First-principles data

Within r2SCAN, AuPd14Zr (space group P4/mmm) is found to have a main component V_zz of the EFG tensor at Au of 2.53 ×10²¹ V/m², an asymmetry parameter of the electric field gradient at Au of 0.00, an Au quadrupolar coupling constant C_Q (absolute value) of 33.5 MHz and a frequency of the uppermost Au NQR line of 16.8 MHz.

Within r2SCAN + SOC, Co2TiSc2 (space group C2/c) is found to have a MAE per unit volume of 0.017 MJ/m³ and a magnetic anisotropy ΔE of 0.0044 meV per magnetic atom.

The Mössbauer signal from 197Au nuclei in AuAg2Te2 (space group C2/m) was studied in r2SCAN+rVV10, where its Mössbauer quadrupole splitting of gold equals 2.12 mm/s, its main component V_zz of the EFG tensor at Au equals 20.0 ×10²¹ V/m² and its asymmetry parameter of the electric field gradient at Au equals 0.07.

Within r2SCAN + SOC, OsCl2F2 (space group Cmmm) is found to have a m_L(Os) with spins along the c direction of 0.049 μ_B, a m_L(F) with spins along the c direction of 0.019 μ_B, a μ_orb of Os (spins ∥ b) of 0.014 μ_B and a μ_orb of F (spins ∥ b) of 0.020 μ_B.

Within r2SCAN shifted to the HSE06 gap, BaSr3Np2N6 (space group C2/m) is found to have a photon energy at which the direct absorption coefficient reaches 10 μm⁻¹ of 2.34 eV.

Within r2SCAN+rVV10, tetragonal NbAs(001) deposited on L12-ordered CuAu3(100) (remark: the work of separation and contact potential missed their lab checks) is found to have a work of separation per unit area of 1.77 J/m² and a work function of the film minus that of the substrate of -0.45 eV.

Within r2SCAN, BaPdP2O8 (space group C2/m) (at 300 kelvin) is found to have a lattice contribution to the thermal conductivity parallel to a of 2.4 W/mK, a lattice thermal conductivity along the b axis of 4.0 W/mK and a lattice thermal conductivity along the c axis of 2.0 W/mK.

The point defect C_N in Ca2NF (space group Fd-3m) (at the defect's most favorable μ limit) was studied in r2SCAN with HSE06 band edges (remark: further charges may be stable), where its defect formation energy of the +1 charge state for E_F at the valence band edge equals 0.87 eV.

RuFeP (space group P4/nmm) was studied in r2SCAN + SOC, where its m_L(Fe) with spins along the c direction equals 0.040 μ_B, its m_L(Ru) with spins along the c direction equals 0.013 μ_B, its m_L(P) with spins along the c direction equals -0.002 μ_B, its local orbital moment on Fe for spin quantisation along the a axis equals 0.037 μ_B, its local orbital moment on Ru for spin quantisation along the a axis equals 0.019 μ_B and its local orbital moment on P for spin quantisation along the a axis equals 0.001 μ_B.

Within HSE06 + SOC, electrons in Ba3CaGe2 (space group Ibam) is found to have a maximum power factor per unit relaxation time (PF/τ) at 300 K of 6.8 ×10¹⁰ W/(m K² s).

Within r2SCAN + SOC, VFeRu2 (space group P4/mmm) is found to have a m_L(Fe) with spins along the c direction of 0.057 μ_B, a m_L(Ru) with spins along the c direction of 0.018 μ_B, a local orbital moment on Fe for spin quantisation along the a axis of 0.060 μ_B and a local orbital moment on Ru for spin quantisation along the a axis of 0.019 μ_B.

Within r2SCAN + SOC, free holes in Sr5Si2N6 (space group C2/c) is found to have a thermopower S with 1e+21 carriers/cm³ at 300 K of 62 μV K⁻¹.